Computed values

Calculations on Y₂CH (R-3m, #166) (gap: HSE06) with Meep, on r2SCAN yield a mask-induced best-focus difference between two pitches of 6.0 nm and a photomask dense-line image contrast of 99.0 %. With DFT-r2SCAN, we obtain for scandium digermanate (Sc₂Ge₂O₇) (P2₁/c, #14) a compression modulus of 142 GPa. With DFT-r2SCAN, we obtain for an In₂V₂O₇(331) slab (Fd-3m, #227) a surface energy per unit area of 0.87 J/m². Calculations on Zn₂SiS₄ (I-42m, #121) with r2SCANh, of the electrons alone, at long wavelengths yield a birefringence magnitude of 0.015 and an optical index n of 2.218.